First-principles data

Q: What does PET-OMat-S (machine-learned potential) give for Mn$_{3}$CoB$_{4}$ (space group Pm, monoclinic)?
A: The Voigt–Reuss–Hill shear modulus is 158.2 GPa, the Young's modulus E in the Hill approximation is 391.5 GPa, the isotropic Poisson ratio (VRH) is 0.237, the polycrystalline longitudinal sound velocity is 8.248 km/s, the polycrystalline transverse sound velocity is 4.840 km/s and the Θ$_{D}$ (elastic) is 792.0 K.

Task: estimate the PET-OMat-S (machine-learned potential) result for W4Mo3 (space group Fmmm).
Answer: Voigt–Reuss–Hill shear modulus 131.1 GPa, Young's modulus E in the Hill approximation 339.1 GPa, isotropic Poisson ratio (VRH) 0.294, polycrystalline longitudinal sound velocity 5.442 km/s, polycrystalline transverse sound velocity 2.940 km/s and Θ$_{D}$ (elastic) 387.6 K

Q: What does GFN1-xTB (tight binding) give for SnSi$_{5}$ (space group P3m1, trigonal)?
A: The Voigt–Reuss–Hill shear modulus is 36.26 GPa, the Young's modulus E in the Hill approximation is 93.88 GPa, the C11 is 127.2 GPa, the C12 is 50.32 GPa, the C13 is 44.81 GPa and the C33 is 152.9 GPa.

Task: estimate the GFN1-xTB (tight binding) result for CSi$_{3}$ (space group P$\bar{4}$m2, tetragonal).
Answer: Voigt–Reuss–Hill shear modulus 67.47 GPa, Young's modulus E in the Hill approximation 172.4 GPa, C11 222.3 GPa, C12 72.98 GPa, C13 94.70 GPa and C33 192.5 GPa

Q: What does SevenNet-l3i5 (machine-learned potential) give for PtCoCu$_{2}$ (space group R3m, rhombohedral)?
A: The Voigt–Reuss–Hill shear modulus is 63.98 GPa, the Young's modulus E in the Hill approximation is 171.4 GPa, the C11 is 309.5 GPa, the C12 is 149.1 GPa, the C13 is 98.16 GPa and the C33 is 296.4 GPa.

Q: What does PET-OMat-S (machine-learned potential) give for Th$_{2}$Ag (space group I4/mcm, tetragonal)?
A: The Voigt–Reuss–Hill shear modulus is 17.84 GPa, the Young's modulus E in the Hill approximation is 49.38 GPa, the C11 is 93.08 GPa, the C12 is 74.26 GPa, the C13 is 49.26 GPa and the C33 is 106.6 GPa.

Q: What does PET-MAD-S 1.6+D3(BJ) (machine-learned potential) give for Sb2SSeTe (space group R3m)?
A: The Voigt–Reuss–Hill shear modulus is 18.17 GPa, the Young's modulus E in the Hill approximation is 45.22 GPa, the C11 is 76.88 GPa, the C12 is 23.57 GPa, the C13 is 18.91 GPa and the C33 is 26.91 GPa.

Task: estimate the PET-OMAD-S (machine-learned potential) result for PtSe (space group Fm$\bar{3}$m, cubic).
Answer: Voigt–Reuss–Hill shear modulus 29.10 GPa, Young's modulus E in the Hill approximation 81.75 GPa, C11 276.0 GPa, C12 76.91 GPa, C44 8.44 GPa and isotropic Poisson ratio (VRH) 0.405

Q: What does GGA-PBEsol give for rock-salt InN (space group Fm$\bar{3}$m, cubic) (lattice parameters set to ScN values)?
A: The Voigt–Reuss–Hill shear modulus is 146.8 GPa, the Young's modulus E in the Hill approximation is 379.5 GPa, the C11 is 517.2 GPa, the C12 is 198.5 GPa and the C44 is 139.0 GPa.

Task: estimate the MACE-MPA-0 (machine-learned potential) result for orthorhombic ordered Ba₀.₅Sr₀.₅HfO₃ (space group Amm2, No. 38).
Answer: Voigt–Reuss–Hill shear modulus 70.19 GPa, Young's modulus E in the Hill approximation 176.4 GPa, isotropic Poisson ratio (VRH) 0.257, polycrystalline longitudinal sound velocity 5.254 km/s, polycrystalline transverse sound velocity 3.006 km/s and Θ$_{D}$ (elastic) 407.8 K

Task: estimate the SevenNet-l3i5 (machine-learned potential) result for In$_{2}$GaAlSe$_{6}$ (space group P$\bar{6}$m2, hexagonal).
Answer: Voigt–Reuss–Hill shear modulus 15.41 GPa, Young's modulus E in the Hill approximation 42.05 GPa, C11 77.43 GPa, C12 60.09 GPa, C13 33.68 GPa and C33 66.43 GPa

Task: estimate the PET-OMat-S (machine-learned potential) result for CoNiAu$_{2}$Sn$_{4}$ (space group P2/m, monoclinic).
Answer: Voigt–Reuss–Hill shear modulus 37.14 GPa, Young's modulus E in the Hill approximation 98.39 GPa, isotropic Poisson ratio (VRH) 0.325, polycrystalline longitudinal sound velocity 3.736 km/s, polycrystalline transverse sound velocity 1.904 km/s and Θ$_{D}$ (elastic) 234.1 K

Task: estimate the PET-MAD-S 1.6 (machine-learned potential) result for Cd3PAs (space group Cmme).
Answer: Voigt–Reuss–Hill shear modulus 20.01 GPa and Young's modulus E in the Hill approximation 53.74 GPa

Task: estimate the GGA-PBEsol result for In$_{2}$Al$_{2}$As$_{3}$Sb (space group Pm, monoclinic).
Answer: Voigt–Reuss–Hill shear modulus 30.15 GPa, Young's modulus E in the Hill approximation 77.25 GPa, isotropic Poisson ratio (VRH) 0.281, hardness (Vickers, empirical estimate) 4.552 GPa and polycrystalline longitudinal sound velocity 4.512 km/s

Task: estimate the EAM (force field) result for Co$_{3}$Ni$_{3}$Cu$_{2}$ (space group Pmm2, orthorhombic).
Answer: Voigt–Reuss–Hill shear modulus 71.77 GPa, Young's modulus E in the Hill approximation 187.8 GPa, isotropic Poisson ratio (VRH) 0.308, polycrystalline longitudinal sound velocity 5.396 km/s, polycrystalline transverse sound velocity 2.841 km/s and Θ$_{D}$ (elastic) 422.6 K

Q: What does Stillinger-Weber (force field) give for CdHgSeTe (space group P3m1, trigonal)?
A: The Voigt–Reuss–Hill shear modulus is 19.50 GPa, the Young's modulus E in the Hill approximation is 51.35 GPa, the C11 is 74.46 GPa, the C12 is 35.42 GPa, the C13 is 30.77 GPa and the C33 is 77.18 GPa.